Computed values

formula, space group, case, theory, remark, result
monoclinic O2Zr, P21/c, "(La_Zr–V_O) defect complex, charge +2, spin 1/2, on the O site with 3 Zr at a mean 2.09 Å, about C1 symmetry, nucleus: O with 3 Zr at 2.04 to 2.16 Å, 2.77 Å from the atom with the most spin", HSE06, -, isotropic ¹⁷O hyperfine coupling a -6.65 MHz; axial ¹⁷O hyperfine coupling b (A∥ = a + 2b) -6.71 MHz; quadrupole coupling eQVzz/h of ¹⁷O -0.90 MHz; field-gradient asymmetry η 0.70; net spin on the atom (in its Voronoi cell) 0.038 electrons; net s spin on the atom (in its PAW sphere) 0.001 electrons
"Si0.5Ge0.5(100)-(2×1), with one Cl on each dimer atom", -, "etch step Cl(g) → Cl (on the site's own Si), with the surface's Ge-Si parted (the first reaction of Cl• near the Si-Si back bond of (*Ge)(*Si)SiCl2; once the site has reacted with 1 Cl2), lateral cell area of 1.22 nm²", rev-vdW-DF2//r2SCAN+rVV10, r2SCAN+rVV10 missed its lab check on barriers; another bond may react more easily; includes the strain of a crowded layer; its electronic state is in doubt; one random arrangement of the alloy; semilocal DFT tends to lower or remove radicals' barriers; the etchant has already bound at the start; the saddle may be that of another motion, activation barrier (from the start of the path) 0.21 eV
"COS adsorbed on H-terminated Si(111), with one H on each top Si atom", -, "not dissociated, surface concentration 0.87E14 cm-2", r2SCAN+rVV10, -, net Bader charge on the adsorbate -0.01 e; vacuum level shift on adsorption -0.06 eV
a (101) superlattice of rutile TiO2 and GeO2, -, "3 and 1 cation planes in turn, stress-free, space group P21/c, the ideal rutile cell's axes", LDA, the same calculation in r2SCAN+rVV10 missed its lab check; undoped rutile TiO2 comes out much too soft, soft-mode frequency along a 80 cm-1; soft-mode frequency along b 120 cm-1; soft-mode frequency along c 80 cm-1; soft-mode share of the ionic permittivity along a 0.25; soft-mode share of the ionic permittivity along b 0.31; soft-mode share of the ionic permittivity along c 0.30
HfO4Si, I41/amd, "(Ti_Hf–Y_Hf) defect complex, charge 0, spin 1/2, about C1 symmetry, nucleus: O with 1 Si at 1.62 Å and 2 Hf at 2.20 to 2.26 Å, 4.53 Å from the atom with the most spin", HSE06, -, isotropic ¹⁷O hyperfine coupling a -2.10 MHz; axial ¹⁷O hyperfine coupling b (A∥ = a + 2b) -4.53 MHz; quadrupole coupling eQVzz/h of ¹⁷O 3.66 MHz; field-gradient asymmetry η 0.85; net spin on the atom (in its Voronoi cell) 0.024 electrons; net p spin on the atom (in its PAW sphere) 0.022 electrons
V_O in amorphous Ga-Sn-O (Ga:Sn = 1:1 at. ratio), -, -, HISS, "a learned potential made the glass; not checked against measurements; some of its traps are shallow in r2SCAN, and may ionise in a larger cell; at some sites another trap is over 1 eV lower", "standard deviation over sites of the transition level (+2/0) 0.61 eV; standard deviation over sites of the transition level (+2/0, after any downhill hop at each charge) 0.65 eV; standard deviation over sites of the transition level (+2/0, with both charges kept at one site) 0.50 eV"
α-quartz SiO2, P3221, "C on O's site next to interstitial Cu, net spin 1 μB at charge 0 and 0 μB at charge -1, in a metastable form at charge -1", r2SCAN, such values missed their lab check, emission width at 0 K (electron capture at charge 0) 0.59 eV; emission width at 0 K (hole capture at charge -1) 0.60 eV
tantalum carbide (TaC), Fm-3m, "vacancy-mediated migration of antimony, on the C sublattice, in a pair with one C vacancy", RPBE on r2SCAN geometries, not checked against measurements; may not be converged with the cell's size, solute-vacancy binding energy (positive if they attract) 0.38 eV